Calculated properties

At the RPBE//rev-vdW-DF2 level, the reaction Mo(acac)3(g) + 1/4 Al(CH3)3(g) → Mo(s) + 1/4 Al(acac)(CH3)2(g) + 5/2 CH3CHCHC(CH3)O(g) + 3/2 CO2(g) (acac: acetylacetonate) (remark: this method missed its lab check, putting depositions too far uphill) shows an electronic energy change of the reaction, ΔE of 0.54 eV, a free energy of reaction, ΔGr, at 200 °C and a partial pressure of 1 bar for each gas of -2.03 eV, a free energy of reaction, ΔGr, at 300 °C and a partial pressure of 1 bar for each gas of -2.53 eV and a free energy of reaction, ΔGr, at 400 °C and a partial pressure of 1 bar for each gas of -3.03 eV. According to HSE06, As on Si's site next to interstitial H in 4H-SiC [P63mc] (4H polytype, charge +1, spin 1/2, on the quasi-cubic site of Si, about Cs symmetry, nucleus: As with 3 C at 1.92 Å, part of the defect and with the most spin) (remark: this charge is never the stable one) has a ⁷⁵As nuclear quadrupole coupling constant of 10.2 MHz, an EFG asymmetry (Vxx − Vyy)/Vzz of 0.82, a spin density integrated over the atom's Voronoi cell of 0.377 electrons, a site-projected net spin of s character (PAW sphere) of 0.070 electrons, a l = 1 component of the spin population in the atom's PAW sphere of 0.219 electrons and an integrated d spin density inside the atomic PAW sphere of -0.001 electrons. According to transition-state theory with Eckart tunneling on ωB97M-V//ωB97X-D3(BJ), the gas-phase conversion of MoOCl3 to MoO(N(CH3)2)Cl2 by SiH3N(CH3)2 with SiH3Cl as the byproduct (remark: not checked against measurements; overstated, as the saddle lies below the reactants) has a decadic logarithm of the reaction rate constant in cm³ per molecule per second at 100 °C in the high-pressure limit of -12.6, a decadic logarithm of the reaction rate constant in cm³ per molecule per second at 200 °C in the high-pressure limit of -13.4, a decadic logarithm of the reaction rate constant in cm³ per molecule per second at 300 °C in the high-pressure limit of -13.8 and a decadic logarithm of the reaction rate constant in cm³ per molecule per second at 400 °C in the high-pressure limit of -14.1. According to r2SCAN+rVV10, polar orthorhombic (Pca21) Hf0.5Zr0.5O2 with Sc on 12.5% of the cation sites and compensating vacancies on 3.12% of the O sites ((111) film at +2% biaxial strain, one quasi-random Hf14Zr14Sc4O62 cell, single domain, axis 1 the long one and 3 along the polarization as counted from fluorite) (remark: not checked against measurements; the polar phase is strongly distorted) has a stiffness matrix element C44 of 40 GPa, a stiffness matrix element C55 of 24 GPa and a stiffness matrix element C66 of 54 GPa. At the HSE06 band edges on the r2SCAN+rVV10 line-up level, a shorted metal-ferroelectric-metal structure of Pca2_1 Hf0.5Zr0.5O2(001) with Mo(110) as top and bottom electrodes (8 cation planes thick, ordered alloy, bcc Mo strained to fit the film, abrupt single-domain model, polarization counted from cubic fluorite, with 1/6 O added for each outermost cation at its top interface, polarized away from the top interface) (remark: this method missed its lab check) shows a Φn (P pointing away from the interface) of 1.88 eV, an EC − EF at the interface that the polarisation points towards of 1.96 eV, a hole injection barrier at the electrode from which the polarization points away of 3.88 eV and a p-type SBH (polarization into the interface) of 3.81 eV. At the TASK on r2SCAN geometries level, the 4H polytype of SiC (P6₃mc) with nitrogen substituted for 6.25% of its carbon atoms (3.0×10²¹ dopants per cm³) (periodic array of neutral dopants, site beside 4 Si (quasi-cubic), at the undoped r2SCAN lattice, site symmetry 3m, no spin-orbit coupling) (remark: not checked against measurements; another form is close in energy, and other methods may prefer it; the conduction band edge is ill-defined) shows a doping-induced energy shift of the bottom level of the split CB edge manifold of -0.920 eV, an unfolded spectral weight of the lowest component of the split conduction band minimum of 26 %, an energy shift on doping of the second-lowest component of the split conduction band minimum of -0.047 eV and a spectral weight carried by the second-lowest level arising from the conduction-band-edge splitting of 65 %. According to r2SCAN, C [Fd-3m, #227] (in biaxial tension in (111), equal strains in the plane, free along its normal) has a ΔV/V0 at 12% biaxial strain of 24.4 %, a ΔV/V0 at 14% biaxial strain of 28.7 %, a ΔV/V0 at 16% biaxial strain of 33.1 %, a ΔV/V0 at 18% biaxial strain of 37.6 %, a ΔV/V0 at 20% biaxial strain of 42.1 % and a ΔV/V0 at 22% biaxial strain of 46.8 %. At the harmonic transition-state theory on RPBE//rev-vdW-DF2 level, the reaction Ru(Cp)* + H* → Ru* + CpH* on Ru(10-15) (remark: the saddle is only one stage's, and another may be higher; the barrier may be far too high, as the path may not begin at the reactant's lowest pose; DFT didn't follow the whole path) shows a log10 of the forward rate coefficient in s⁻¹ per surface site at 200 °C, for unit coverages of the reactants of -3.8, a log10 of the forward rate coefficient in s⁻¹ per surface site at 300 °C, for unit coverages of the reactants of -0.9, a log10 of the forward rate coefficient in s⁻¹ per surface site at 400 °C, for unit coverages of the reactants of 1.2 and a log10(k_rev/s⁻¹) at 300 °C, per site at unit coverages of 5.9. At the transition-state theory on HSE06-D3(BJ)//r2SCAN+rVV10 level, the reaction O-H* + MoO2Cl2 → O-MoO2Cl* + HCl (first ligand exchange) on hydroxylated m-HfO2(001) with 7.6 bridging OH groups per nm² (1.06 nm² cell) (remark: r2SCAN+rVV10 missed its lab check on barriers; a lower path may exist) shows a log10[k(100 °C)/s⁻¹], starting from the adsorbed state of -10.0, a log10[k(200 °C)/s⁻¹], starting from the adsorbed state of -4.9, a log10[k(300 °C)/s⁻¹], starting from the adsorbed state of -1.6 and a log10[k(400 °C)/s⁻¹], starting from the adsorbed state of 0.7. At the LDA level, polar orthorhombic (Pca21) Hf0.5Zr0.5O2 with Sr on 3.12% of the cation sites and compensating vacancies on 1.56% of the O sites ((111) film at +2% biaxial strain, one quasi-random Zr16Hf15SrO63 cell, single domain, axis 1 the long one and 3 along the polarization as counted from fluorite) (remark: not checked against measurements) shows an e33 of -1.35 C m⁻², an e31 of -1.30 C m⁻², an e32 of -1.64 C m⁻², an e15 of -0.22 C m⁻² and an e24 of 0.74 C m⁻². At the r2SCAN-D4/SMD//B3LYP-D4 with no outer waters level, the aqueous ligand substitution [AlF4(H2O)2]⁻ + F⁻ → [AlF5(H2O)]²⁻ + H2O (remark: the same calculation in ωB97M-V/SMD missed its lab check; the method's mean absolute error on like measurements is 8.8 log units) shows a log K for binding at 25 °C of 11.0. At the r2SCAN+rVV10 level, the ligand transfer F* + GeCl4 → Cl* + GeFCl3, which hands Cl to a top Ga atom (originally bonded to 3 F and 2 O) on surface-fluorinated β-Ga2O3(010), 11.6 F nm⁻² (1.37 nm² cell) (remark: not checked against measurements; the surface is metastable, as it has a lower form) shows a reactant adsorption energy before reaction (negative means binding) of -0.89 eV and a reaction energy from the separated reactants to the adsorbed products, before desorption of -0.60 eV.